Calculated properties

Hf6ZrSnO16 (space group Amm2)
functional: r2SCAN meta-GGA
hole mass (harmonic mean over directions): 1.491 m_e

GaAlO3 (space group R32)
functional: mBJ
remark: doubtful
hole mass (harmonic mean over directions): 1.657 m_e

ordered NaTa0.5Nb0.5O3 (space group R3)
functional: r2SCAN meta-GGA
remark: doubtful
hole mass (harmonic mean over directions): 4.849 m_e

ordered SnSi0.5Ge1.5N4 (space group Pm)
functional: r2SCAN meta-GGA
remark: doubtful
hole mass (harmonic mean over directions): 3.413 m_e

Ca3As2O8 (space group R-3m)
functional: DFT (PBEsol)
remark: doubtful
hole mass (harmonic mean over directions): 2.187 m_e

ordered AlAs0.25P0.75 (space group P-43m)
functional: revPBE+D3(BJ)
hole mass (harmonic mean over directions): 0.334 m_e
shear modulus (Hill average): 45.47 GPa
Young's modulus (Hill average): 116.4 GPa
highest zone-centre vibration of the computed cell: 443.2 cm⁻¹
energy of mixing from AlP and AlAs in the F-43m structure: 5.165 meV/atom
Poisson's ratio (Hill average): 0.280

Sn3Ge6Se2S4Te3 (space group Cm)
functional: DFT-LDA
remark: doubtful
hole mass (harmonic mean over directions): 0.156 m_e

ordered TiNCl0.75Br0.25 (space group Fmm2)
functional: r2SCAN+D3(BJ)
remark: doubtful
hole mass (harmonic mean over directions): 0.353 m_e

ordered Sb2Se0.75S2.25 (space group Pm)
functional: r2SCAN meta-GGA
hole mass (harmonic mean over directions): 0.848 m_e

ordered LaB2O4Br0.5Cl0.5 (space group P1)
functional: PBEsol+D3
hole mass (harmonic mean over directions): 1.971 m_e
energy of mixing from LaB2O4Cl and LaB2O4Br in the P-1 structure: 1.147 meV/atom

ScInO3 (space group R-3)
functional: DFT (PBEsol)
hole mass (harmonic mean over directions): 1.849 m_e

ordered SnS1.5Se0.5 (space group Cm), 2D sheet, 4-layer-thick film
functional: PBE+D3
remark: doubtful
hole mass (harmonic mean over directions): 0.465 m_e

ordered Cd0.25Zn0.75Se0.25S0.25Te0.5 (space group Cm)
functional: DFT (PBE)
hole mass (harmonic mean over directions): 0.192 m_e
shear modulus (Hill average): 21.49 GPa
Young's modulus (Hill average): 56.11 GPa
highest zone-centre vibration of the computed cell: 244.3 cm⁻¹
energy of mixing from CdZn3Se2Te2 and CdZn3S2Te2 in the Cmm2 structure: 1.174 meV/atom

ordered HfMo0.5W0.5O5 (space group Cm)
functional: DFT (PBEsol)
hole mass (harmonic mean over directions): 2.019 m_e
highest zone-centre vibration of the computed cell: 975.7 cm⁻¹

Li2Na5AgO4 (space group C2/m)
functional: DFT (PBE)
remark: doubtful
hole mass (harmonic mean over directions): 3.253 m_e

ordered Cd0.5Mg0.25Zn0.25Se0.375Te0.625 (space group Pm)
functional: PW91
hole mass (harmonic mean over directions): 0.236 m_e

ZrSnGeSi3N8 (space group R3m)
functional: DFT (PBEsol)
hole mass (harmonic mean over directions): 0.530 m_e
shear modulus (Hill average): 126.0 GPa
Young's modulus (Hill average): 317.6 GPa
elastic constant C11: 422.9 GPa
elastic constant C12: 137.2 GPa
elastic constant C13: 119.2 GPa

Na2Li4CdCl8 (space group I4/mmm)
functional: r2SCAN meta-GGA
remark: doubtful
hole mass (harmonic mean over directions): 1.797 m_e

aluminum orthoniobate (space group Cmc2_1)
functional: DFT (PBE)
remark: doubtful
hole mass (harmonic mean over directions): 1.476 m_e

ZrSiC2 (space group P6_3mc)
functional: GLLB-SC
hole mass (harmonic mean over directions): 0.910 m_e

Sn4S3O5 (space group P1)
functional: DFT (PBE)
remark: doubtful: the gap is so narrow that the bands may be inverted
hole mass (harmonic mean over directions): 2.368 m_e

ZrNI (space group R-3m), sheet, 1 layer
functional: PBE+D3(BJ)
hole mass (harmonic mean over directions): 0.452 m_e

ordered In0.5Ga0.5Se (space group P6_3mc), 2D sheet, thickness 1 layer
functional: DFT-LDA
hole mass (harmonic mean over directions): 3.433 m_e

ordered W0.5Mo0.5SSe (space group Cm), 2D sheet, 2-layer-thick film
functional: PBE+D3(BJ)
hole mass (harmonic mean over directions): 1.175 m_e